1. junction between Al₀.₇₅In₀.₂₅N and Ga₀.₉₃₇₅Al₀.₀₆₂₅N on GaN(0001): HSE06+SOC calculated band gap of Al0.75In0.25N 3.569 eV, calculated band gap of Ga0.9375Al0.0625N 3.346 eV
2. junction between Y₀.₅La₀.₅ScO₃ and La₀.₅Y₀.₅Al₀.₇₅Lu₀.₂₅O₃ on SrTiO₃(001): a dielectric-dependent hybrid+SOC calculated band gap of Y0.5La0.5ScO3 6.366 eV, calculated band gap of La₀.₅Y₀.₅Al₀.₇₅Lu₀.₂₅O₃ 6.860 eV